DFT results

crystal & space group & case & theory & remark & result & experimental value \\
\hline
TiNbCoAl3 & Amm2 & - & SevenNet-0 (machine-learned potential) & doubtful: it relaxed to a cell whose proportions differ from the given one's by over 8% & G$_{VRH}$ 32.67 GPa; Hill-averaged Young's modulus 91.36 GPa & - \\
W$_3$Nb$_5$ intermetallic & No. 35 & - & PET-OMat-S (machine-learned potential) & - & G$_{VRH}$ 49.01 GPa; Hill-averaged Young's modulus 136.3 GPa; Poisson's ratio (Voigt–Reuss–Hill average) 0.390; longitudinal sound speed in the polycrystalline material 4.742 km s⁻¹; shear sound speed (polycrystalline) 2.012 km s⁻¹; Debye temperature from elastic constants 261.2 K & - \\
scandium niobium chloride ScNbCl$_8$ & No. 3 & - & PBE+D3(BJ) & - & G$_{VRH}$ 5.92 GPa; Hill-averaged Young's modulus 15.21 GPa & - \\
calcium nickel tungsten oxide Ca$_2$NiWO$_6$ & No. 225 & - & MACE-MPA-0 (machine-learned potential) & - & G$_{VRH}$ 75.48 GPa; Hill-averaged Young's modulus 195.9 GPa; elastic stiffness constant C$_{11}$ 273.3 GPa; elastic stiffness constant C$_{12}$ 105.5 GPa; elastic stiffness constant C$_{44}$ 70.36 GPa & - \\
Mg2Zn3O5 & Cm & - & rigid-ion Morse (force field) & - & G$_{VRH}$ 34.61 GPa; Hill-averaged Young's modulus 95.87 GPa & - \\
Sn$_3$Ge$_3$Si$_2$ & No. 156 & - & PET-OMat-S (machine-learned potential) & - & G$_{VRH}$ 27.61 GPa; Hill-averaged Young's modulus 69.71 GPa; elastic stiffness constant C$_{11}$ 83.27 GPa; elastic stiffness constant C$_{12}$ 27.46 GPa; elastic stiffness constant C$_{13}$ 29.37 GPa; elastic stiffness constant C$_{33}$ 103.8 GPa & - \\
Fe3GaBi & R-3m & - & PET-OMat-S (machine-learned potential) & - & G$_{VRH}$ 45.61 GPa; Hill-averaged Young's modulus 116.6 GPa; elastic stiffness constant C$_{11}$ 152.0 GPa; elastic stiffness constant C$_{12}$ 63.94 GPa; elastic stiffness constant C$_{13}$ 46.72 GPa; elastic stiffness constant C$_{33}$ 167.6 GPa & - \\
ZnSiTe$_3$ & No. 161 & - & WC & - & G$_{VRH}$ 14.42 GPa; Hill-averaged Young's modulus 40.15 GPa; elastic stiffness constant C$_{11}$ 87.60 GPa; elastic stiffness constant C$_{12}$ 55.51 GPa; elastic stiffness constant C$_{13}$ 44.83 GPa; elastic stiffness constant C$_{33}$ 93.19 GPa & - \\
4H-ZnS & No. 186 & initialized in form 2 of P63mc & PBEsol & - & G$_{VRH}$ 34.43 GPa; Hill-averaged Young's modulus 90.18 GPa; elastic stiffness constant C$_{11}$ 128.4 GPa; elastic stiffness constant C$_{12}$ 60.32 GPa; elastic stiffness constant C$_{13}$ 47.26 GPa & ZnS (phase not stated): Young's modulus 74.5 GPa (FLIR grade); ZnS (β, F-43m): shear modulus 31.2 GPa \\
BiSb3Se3Te3 & R3m & - & SevenNet-0+D3(BJ) (machine-learned potential) & - & G$_{VRH}$ 11.92 GPa; Hill-averaged Young's modulus 32.72 GPa; elastic stiffness constant C$_{11}$ 65.90 GPa; elastic stiffness constant C$_{12}$ 32.99 GPa; elastic stiffness constant C$_{13}$ 34.46 GPa; elastic stiffness constant C$_{33}$ 51.73 GPa & - \\
Zn$_5$S$_4$Se & No. 160 & - & Stillinger-Weber (force field) & - & G$_{VRH}$ 27.11 GPa; Hill-averaged Young's modulus 73.33 GPa; elastic stiffness constant C$_{11}$ 117.8 GPa; elastic stiffness constant C$_{12}$ 63.86 GPa; elastic stiffness constant C$_{13}$ 63.38 GPa; elastic stiffness constant C$_{33}$ 130.0 GPa & - \\
BAlAsSb & No. 160 & - & PET-OMat-S (machine-learned potential) & - & G$_{VRH}$ 50.52 GPa; Hill-averaged Young's modulus 124.1 GPa; elastic stiffness constant C$_{11}$ 146.5 GPa; elastic stiffness constant C$_{12}$ 39.86 GPa; elastic stiffness constant C$_{13}$ 34.20 GPa; elastic stiffness constant C$_{33}$ 177.7 GPa & - \\
LaBiFe2O6 & R3 & - & SevenNet-0 (machine-learned potential) & - & G$_{VRH}$ 52.78 GPa; Hill-averaged Young's modulus 134.4 GPa; elastic stiffness constant C$_{11}$ 199.3 GPa; elastic stiffness constant C$_{12}$ 92.33 GPa; elastic stiffness constant C$_{13}$ 51.08 GPa; elastic stiffness constant C$_{33}$ 133.7 GPa & - \\
Fe$_5$Ni intermetallic & No. 187 & - & MACE-MPA-0 (machine-learned potential) & not the ground state & G$_{VRH}$ 41.05 GPa; Hill-averaged Young's modulus 98.03 GPa; elastic stiffness constant C$_{11}$ 147.5 GPa; elastic stiffness constant C$_{12}$ 71.20 GPa; elastic stiffness constant C$_{13}$ -16.53 GPa; elastic stiffness constant C$_{33}$ 129.8 GPa & - \\
Sc6InN7 & C2/m & - & SevenNet-0 (machine-learned potential) & - & G$_{VRH}$ 99.73 GPa; Hill-averaged Young's modulus 254.4 GPa & - \\
niobium arsenide NbAs & No. 109 & - & LAK & - & G$_{VRH}$ 79.93 GPa; Hill-averaged Young's modulus 204.8 GPa; elastic stiffness constant C$_{11}$ 268.9 GPa; elastic stiffness constant C$_{12}$ 122.3 GPa; elastic stiffness constant C$_{13}$ 106.1 GPa; elastic stiffness constant C$_{33}$ 212.2 GPa & - \\